First-principles data

Formula & Symmetry & Case & Functional & Remark & Result \\
\hline
amorphous SiO$_2$ surface model (OH coverage = 4.1 nm⁻²) & - & band of the symmetric Si-C stretch of CH3 bonded to Si (mixed with the motion of the slab's own bonds; symmetric Si-O stretch of O bonded to two Si; one mode per cell) at the reacting site after the step O-H* + SiMe3(NMe2) → O-SiMe2(NMe2)* + CH4, cell area 1.5 nm² & DFT (PBEsol) & not checked against measurements; one small patch, and a learned potential made the glass; the product may have lower forms; less sure, as it couples to atoms that were held & infrared intensity (per cell, field normal to the surface) 3.9 km/mol \\
HfO$_2$ & Pca2$_1$, no. 29 & N-N pair (N$_\text{O}$–N$_\text{O}$), defect charge -1, S = 1/2, O positions (3 × Hf, d$_{avg}$ = 2.10 Å) and (4 × Hf, d$_{avg}$ = 2.18 Å), ~C1 point symmetry & PBEsol on HSE06 geometries & this charge is never the stable one; the electron may be partly the host's own & net spin on all the Hf atoms 0.00 electrons; net spin on all the N atoms 0.81 electrons; net spin on all the O atoms 0.19 electrons \\